Cu8Sn3MoSe4S8 in Cm, monoclinic; r2SCANh; energy of formation -0.41 eV per atom
RbPtAs in P21/c; r2SCAN; energy of formation -0.64 eV per atom
Ca3BiMn4O12 in Pm, monoclinic; r2SCAN; energy of formation -2.39 eV per atom
SrMg4Pd2 in P42/mnm; r2SCAN; energy of formation -0.48 eV per atom
ScGaO3 in C2/m, monoclinic; PBEsol; energy of formation -2.78 eV per atom
La2Ni15In11 in Cm, monoclinic; r2SCAN; energy of formation -0.24 eV per atom
Cu2CoO4 in Fd-3m, cubic; r2SCAN+U; energy of formation -0.92 eV per atom
Mn3Nb6O11 in P-3m1, trigonal; HSE06; energy of formation -2.31 eV per atom